Computed values

compound & case & functional & remark & result \\
\hline
N2O adsorbed on Mo(110) precovered with 2.3 (EtCp) per nm² & 1.75 nm² cell & r2SCAN+rVV10//rev-vdW-DF2 & the same calculation in rev-vdW-DF2 missed its lab check on clean surfaces; an adsorbed state may be short-lived; it may split as it lands & adsorption energy (negative if bound) -3.45 eV \\
SiH3Cl/NiSi(111) (Ni/Si termination, acac precoverage 1.9 × 10¹⁴ cm⁻²) & 1.54 nm² cell, acac: acetylacetonate & optB88-vdW//rev-vdW-DF2 & the same calculation in rev-vdW-DF2 missed its lab check on clean surfaces & adsorption energy (negative if bound) -0.57 eV \\
CO on MgO(111) after fluorination, bearing 13.1 bridging F per square nanometre & coverage 1.09 × 10¹⁴ cm⁻², molecular state & RPBE-D3//r2SCAN+rVV10 & not checked against measurements & adsorption energy (negative if bound) -0.13 eV \\
SiHCl3 on Si-terminated tetragonal MoSi2(112) with 16.9 preadsorbed Si atoms/nm² & 1.24 nm² of surface per periodic cell & r2SCAN+rVV10//rev-vdW-DF2 & the same calculation in rev-vdW-DF2 missed its lab check on clean surfaces; the surface itself rearranges; the layer rearranges into a lower form than its reference; the layer has a lower arrangement that the search missed & adsorption energy (negative if bound) -0.47 eV; change in adsorption energy from the clean surface (positive if weaker) -0.06 eV \\
Al(N(CH3)2)3 adsorbed on Al/Ni-terminated NiAl(110) precovered with 2.4 acac per nm² & 1.64 nm² cell, acac: acetylacetonate & optB88-vdW//rev-vdW-DF2 & the same calculation in rev-vdW-DF2 missed its lab check on clean surfaces & adsorption energy (negative if bound) -0.68 eV; change in adsorption energy from the clean surface (positive if weaker) 2.01 eV \\
CO adsorbed on Al/Cu-terminated θ-CuAl2(101) & - & optB88-vdW//rev-vdW-DF2 & the same calculation in rev-vdW-DF2 missed its lab check & adsorption energy (negative if bound) -0.67 eV; formation energy (against CH4(g), H2O(g) and H2(g)) 1.96 eV \\
SiH3CH3 adsorbed on Si-terminated MnP-type RhSi(011) (axes b < a < c) precovered with 4.4 PF3 per nm² & 1.58 nm² of surface per periodic cell & optB88-vdW//rev-vdW-DF2 & the same calculation in rev-vdW-DF2 missed its lab check on clean surfaces & adsorption energy (negative if bound) -0.43 eV \\
cyclo[CH(CH3)CH2CH2CH2CH2] adsorbed on Al-terminated D023-ZrAl3(110) & - & rev-vdW-DF2 & this method missed its lab check & adsorption energy (negative if bound) -0.49 eV; formation energy (against CH4(g) and H2(g)) 3.51 eV \\
Ru(EtCp)2 adsorbed on Ru(10-15) precovered with 5.9 O per nm² & 1.69 nm² of surface per periodic cell & r2SCAN+rVV10//rev-vdW-DF2 & the same calculation in rev-vdW-DF2 missed its lab check on clean surfaces; the layer rearranges into a higher form than its reference, and a lower one may exist; an adsorbate's ring lies on the surface, and has nearly left its metal; an adsorbed state may be short-lived; the search may have missed a lower arrangement of the layer & adsorption energy (negative if bound) -2.39 eV; change in adsorption energy from the clean surface (positive if weaker) 1.25 eV \\
acetic acid adsorbed on bare β-Si3N4(10-10) & coverage 0.76 × 10¹⁴ cm⁻², molecular state & RPBE-D3//r2SCAN+rVV10 & not checked against measurements; at best metastable, as a reacted form is lower in r2SCAN+rVV10; a bond of the surface opens & adsorption energy (negative if bound) -2.42 eV \\
SiH3N(CH3)2 on Si-terminated CoSi2(111) with 1.3 iPr-amd nm⁻² preadsorbed & 1.49 nm² cell, iPr-amd: N,N'-diisopropylacetamidinate & rev-vdW-DF2 & this method missed its lab check on clean surfaces; it may split as it lands & adsorption energy (negative if bound) -0.30 eV \\
Al(CH3)3 on Me-amd-precovered Rh(111) (2.5 Me-amd/nm²) & 1.57 nm² cell, Me-amd: N,N'-dimethylacetamidinate & rev-vdW-DF2 & this method missed its lab check on clean surfaces; an adsorbed state may be short-lived & adsorption energy (negative if bound) -1.55 eV \\
CO/α-cristobalite SiO2(101) with 4.9 Cl nm⁻² & coverage 0.61 × 10¹⁴ cm⁻², molecular state & HSE06-D3//r2SCAN+rVV10 & not checked against measurements & adsorption energy (negative if bound) -0.17 eV \\
pyridine adsorbed on GaN(0001), with three F for every four top Ga atoms & coverage 0.95 × 10¹⁴ cm⁻², molecular state & rev-vdW-DF2//r2SCAN+rVV10 & not checked against measurements; the slab has an unscreened polarization field; a bond of the surface opens & adsorption energy (negative if bound) -1.88 eV \\
MoCl5 adsorbed on Si(100)-(2×1), with one F on each dimer atom & coverage 0.85 per nm², intact & r2SCAN+rVV10 & not checked against measurements; at best metastable, as a reacted form is lower in r2SCAN+rVV10 & adsorption energy (negative if bound) -0.69 eV \\
adsorbed diethylzinc on clean IrO2(110) & coverage 0.83 × 10¹⁴ cm⁻², molecular state & rev-vdW-DF2 & the same calculation in r2SCAN+rVV10 missed its lab check; the thin slab distorts; at best metastable, as a reacted form is lower in r2SCAN+rVV10 & adsorption energy (negative if bound) -1.90 eV \\